Within MACE-MPA-0+D3(BJ) (machine-learned potential), InGaAl₃P₅ (Imm2) (remark: without LO-TO splitting) is found to have a highest optical phonon frequency at Γ of 450 1/cm. Ti₃S₂Te₄ (P3m1) (pressure: 4 GPa) was studied in r2SCAN+rVV10 (remark: without LO-TO splitting), where its highest optical phonon frequency at Γ equals 351 1/cm. Within DFT-PBEsol, Cs₂ZnCl₂Br₂ (I4/mmm) (constrained to the Cs₂CdCl₂Br₂ lattice) (remark: without LO-TO splitting) is found to have a highest optical phonon frequency at Γ of 205 1/cm. LuAuO2 (P63/mmc) was studied in N12 (remark: without LO-TO splitting), where its highest optical phonon frequency at Γ equals 684 1/cm. Within PBE0-1/3, CaTl₂GeSe₄ (I-42m) (remark: without LO-TO splitting) is found to have a highest optical phonon frequency at Γ of 281 1/cm. Within DFT-PBEsol, PbSi₃C₃Sn (Pm) (biaxially strained by -1% in the (001) plane) (remark: without LO-TO splitting) is found to have a highest optical phonon frequency at Γ of 849 1/cm. Ti₅NbC₃ (P31m) was studied in DFT (r2SCAN) (remark: without LO-TO splitting), where its highest optical phonon frequency at Γ equals 652 1/cm. Within DFT-PBEsol, Sc2HfO (Cmmm) (remark: without LO-TO splitting) is found to have a highest optical phonon frequency at Γ of 489 1/cm. RbMgBiBr₆ (P312) was studied in hybrid DFT (HSE06) (remark: without LO-TO splitting), where its highest optical phonon frequency at Γ equals 232 1/cm. V₂Al (Cmcm) was studied in DFT-PBEsol (remark: without LO-TO splitting), where its highest optical phonon frequency at Γ equals 390 1/cm. Cd2Zn3S3Se2 (Imm2) was studied in DFT-PBEsol (remark: without LO-TO splitting), where its highest optical phonon frequency at Γ equals 305 1/cm. Within HISS, ZrCo3Si2 (P6/mmm) (remark: without LO-TO splitting) is found to have a highest optical phonon frequency at Γ of 504 1/cm. wolframite-type gallium tantalate (P2/c) (+1% axial strain in the [100] direction) was studied in DFT-PBEsol (remark: without LO-TO splitting), where its highest optical phonon frequency at Γ equals 816 1/cm. Hf₄PtZn (Cmmm) was studied in PET-OMAD-S (machine-learned potential) (remark: without LO-TO splitting), where its highest optical phonon frequency at Γ equals 167 1/cm. Within SevenNet-l3i5 (machine-learned potential), YNi2Ga (R-3m) (remark: without LO-TO splitting) is found to have a highest optical phonon frequency at Γ of 249 1/cm. Within MACE-MPA-0 (machine-learned potential), RuAl2 (I4/mmm) (-1.5% uniaxial strain along [110]) (remark: without LO-TO splitting) is found to have a highest optical phonon frequency at Γ of 423 1/cm.